crystal	symmetry	case	functional	remark	result
CaSbO<sub>2</sub>Cl	P2<sub>1</sub>/m, no. 11	under biaxial strain of -2% in the (001) plane	r2SCAN meta-GGA	without LO-TO splitting	highest zone-center phonon frequency 649 cm⁻¹
Cs2Sr2PBi	P4mm	+3% biaxial strain in the (100) plane	GGA-PBEsol	without LO-TO splitting	highest zone-center phonon frequency 185 cm⁻¹
Ta<sub>2</sub>Nb<sub>2</sub>CN	Imm2, no. 44	-	GGA-PBEsol	-	lowest optical phonon at the zone centre (negative if imaginary) 126.0 cm⁻¹
Ba2CdSe2F2	P-4m2	-	GGA-PBEsol	-	bulk modulus 50 GPa
BeCdHgTe3	P3m1	-	GGA-PBEsol	without LO-TO splitting	highest zone-center phonon frequency 461 cm⁻¹
boron monoselenide	R-3m, no. 166	under biaxial strain of +0.8% in the (0001) plane	r2SCAN+D3(BJ)	-	energy relative to the unstrained cell 1.838 meV/atom; mean in-plane stress, positive in tension 2.315 GPa
Zr<sub>2</sub>SnS<sub>6</sub>	C2/m, no. 12	-	rVV10	-	hole mass (harmonic mean over directions) 0.659 m_e
Au2CuSbSe4	I-42m	at 1.5 GPa	r2SCAN meta-GGA	-	volume 24.9 Å³ per atom
Zn<sub>2</sub>ScNO<sub>2</sub>	Cmc2<sub>1</sub>, no. 36	-	r2SCAN meta-GGA	-	calculated band gap 2.56 eV
Co<sub>5</sub>Si	Cmmm, no. 65	-	GGA-PBEsol	-	longitudinal speed of sound in a polycrystal 6.527 km/s; transverse speed of sound in a polycrystal 3.451 km/s; elastic Debye temperature 528.1 K
MgIn<sub>2</sub>SnAs<sub>4</sub>	I-42m, no. 121	(001) plane strained biaxially by +1.5%, remaining dimensions unchanged	HSE06 hybrid DFT	-	calculated smallest direct gap 0.641 eV; energy relative to the unstrained cell 4.701 meV/atom; mean in-plane stress, positive in tension 1.732 GPa
Cs2AgPbF6	Fm-3m	-	HSE06 hybrid DFT	-	bulk modulus 41 GPa
BaCoRhGe<sub>2</sub>	I-4m2, no. 119	-	TPSS	-	volume 19.8 Å³ per atom
BaSrCrTaO<sub>6</sub>	F-43m, no. 216	at a pressure of 4 GPa	PBEsol+U	not the ground state	net magnetic moment 0.30 μB per atom
Sc<sub>2</sub>PbSb	R-3m, no. 166	-	GGA-PBEsol	-	lowest optical phonon at the zone centre (negative if imaginary) 86.48 cm⁻¹
monoclinic Sn₃SSeTe	Cm	in the Ge₃SSeTe lattice	GGA-PBEsol	-	mean distance to the nearest neighbour 2.786 Å; mean distance from the Sn site to its first shell of neighbours 2.831 Å